Within r2SCAN, Pt2Zr3P4 (space group P-3m1, no. 164) is found to have a magnetic moment of 0.0 μB per atom.
A H interstitial in CdNi8Ca3 (space group R-3m, no. 166) was studied in r2SCAN, where its binding energy of one added H atom equals 0.61 eV, its volume that one added H atom takes up equals 2.4 Å³ and its change of the cell's net moment with one H atom added equals -0.47 μB.